{"formula": "Mn2CoPd9", "sg": "P4/mmm", "xc": "DFT (PBEsol)", "magnetization M [μB/atom]": 1.00}
{"formula": "ErZrBi", "sg": "P4/nmm", "xc": "DFT (PBEsol)", "magnetization M [μB/atom]": 0.81}
{"formula": "ZrVNi₂Si₄", "sg": "P4mm", "xc": "HSE06 hybrid DFT", "magnetization M [μB/atom]": 0.18}
{"formula": "GdCo₂Ge₂", "sg": "I4/mmm", "case": "[001]–[100] shear strain: +4.5%", "xc": "WC", "magnetization M [μB/atom]": 0.00}
{"formula": "TlNiAlF₆", "sg": "P312", "case": "(0001) in-plane biaxial strain of +2.4%", "xc": "DFT (PBEsol)", "magnetization M [μB/atom]": 0.22}
{"formula": "NdGaO₃", "sg": "Pnma", "case": "(001) in-plane biaxial strain of +1%", "xc": "DFT (PBEsol)", "magnetization M [μB/atom]": 0.60}
{"formula": "FeAu2In", "sg": "Pmmm", "xc": "BEEF-vdW", "magnetization M [μB/atom]": 0.00}
{"formula": "CrRh2Ni9", "sg": "P4/mmm", "xc": "DFT-LDA", "magnetization M [μB/atom]": 0.24}